Simulation summary

Q: What does r2SCAN+rVV10 give for Tl2Te3O7 (P-1)?
A: The theoretical band gap is 2.96 eV.

Task: estimate the r²SCAN result for divanadium phosphide (Amm2).
Answer: density 5.87 g/cm³, energy above competing phases 16 meV/atom, cohesive energy 5.10 eV/atom and states at Fermi level 0.63 per eV per atom

Q: What does HSE give for Nb3FeBi6O18 (P1)?
A: The theoretical band gap is 3.62 eV.

Task: estimate the r²SCAN result for In2Ir3NiCo (P63/mmc).
Answer: density 13.17 g/cm³, energy above competing phases 233 meV/atom, cohesive energy 4.97 eV/atom and states at Fermi level 0.68 per eV per atom

Q: What does r²SCAN give for Co6B (P4/mbm)?
A: The largest atomic moment is 2.01 μB, the magnetisation is 1.68 T, the size of the spin polarisation at Fermi level is 54 % and the lead of parallel spins over the best other order is 12 meV per magnetic atom.

Q: What does r²SCAN give for Fe3MnB8 (Pm)?
A: The formation energy is -0.12 eV per atom.

Experiment gives Ta3Ge (Fe3P type, I-4) a density of 14.83 g/cm³ (X-ray density, X-ray powder diffraction).
Task: estimate the r²SCAN result for A15 Ta3Ge (without spin polarization).
Answer: density 14.99 g/cm³, cohesive energy 7.13 eV/atom and states at Fermi level 1.205 per eV per atom

Q: What does r²SCAN give for Zr2GeO2 (P-1)?
A: The volume is 15.5 Å³ per atom.